First-principles data

Crystal	System	Functional	Remark	¹⁷O quadrupolar coupling constant C_Q [MHz]
amorphous InGaZnO4 of low density (5.24 g/cm³)	O atom (bonded to 1 In, 1 Ga and 1 Zn; 3.79 Å from the defect) at an O vacancy (charge 0; the missing O was bonded to 1 Ga and 2 Zn; nearest metals Ga at 1.6 Å, Zn at 1.7 Å, Zn at 2.1 Å, Zn at 2.9 Å and Ga at 3.0 Å)	LAK on r2SCAN geometries	such values missed their lab check; a learned potential made the glass; includes a lasting rearrangement of the glass	3.39